{"formula": "bare monoclinic HfO2(-111)", "case": "Hf atom (in Cl3Hf; bonded to 3 Cl, and to 2 O of the surface) of the adsorbed product of the step HfCl4 → HfCl3* + Cl*, coverage 0.76 per nm²", "xc": "r2SCAN ΔSCF on r2SCAN+rVV10 geometries", "remark": "not checked against measurements; the product may have lower forms; less sure for a transition metal in a compound", "shift in Hf 4f7/2 core ionisation energy relative to hafnium attached to 4 Cl in HfCl4 gas [eV]": -2.04, "ΔBE_initial(Hf 4f7/2) vs. Hf bonded to 4 Cl in HfCl4(g) [eV]": -0.84, "final-state effect on the Hf 4f7/2 core-electron binding energy shift from Hf bonded to 4 Cl in gaseous HfCl4 [eV]": -1.20}